Computed values

According to r2SCAN+D3(BJ), the (001) face of TaNb2O6 (tantalum niobium oxide) (P42/mnm, #136) (4.4 Å film) has a workfunction of 2.88 eV. At the DFT (r2SCAN) level, the (111) face of Ti6Ga2C (titanium gallium carbide) (Fm-3m, #225) (18.7 Å film) (remark: doubtful) shows a workfunction of 4.15 eV.